{"formula": "β-Ga2O3", "case": "lithium-fluorine pair (Li_Ga–F_O), charge +1, spin 1, on the Ga site with 4 O at a mean 1.84 Å and the O site with 3 Ga at a mean 1.91 Å, about Cs symmetry, nucleus: Ga with 4 O at 1.82 to 1.89 Å, 1.89 Å from the atom with the most spin, mean of 2 alike", "xc": "DD-PBE0 on HSE06 geometries", "remark": "the isotropic part lacks core polarization", "isotropic ⁶⁹Ga hyperfine coupling a [MHz]": -39.2, "axial ⁶⁹Ga hyperfine coupling b (A∥ = a + 2b) [MHz]": 0.63}